DFT results

Ti3CN2 [Immm], (001) surface, 18.0 Å film by PBEsol -> work function Φ 3.0 eV